Calculated properties

Calculations on Sc3SnN2 (P63/mmc) with linear response in r2SCAN yield a λ_ep (r2SCAN) of 0.17.

Calculations on MgTi4N5 (I4/m) with linear response in r2SCAN yield a λ_ep (r2SCAN) of 0.49.

Calculations on ThRhGa (P-62m) with linear response in r2SCAN yield a λ_ep (r2SCAN) of 0.46.

With linear response in r2SCAN, we obtain for ErThCo (P21/m) a λ_ep (r2SCAN) of 0.45.

Calculations on NiPd2Te2 (Ibam) with linear response in r2SCAN yield a λ_ep (r2SCAN) of 0.39.

Calculations on V2RuC (P63/mmc) with linear response in r2SCAN yield a λ_ep (r2SCAN) of 0.69.

Calculations on ditantalum silicide (I4/mcm) with linear response in r2SCAN yield a λ_ep (r2SCAN) of 0.40.

Calculations on La4Sn2I3 (P-3m1) with linear response in r2SCAN yield a λ_ep (r2SCAN) of 0.28.